First-principles data

[LDA] monoclinic Ir₂RhTe₆(110) surface (space group C2/m), 7.9 Å film: E_surf = 1.3 J/m^2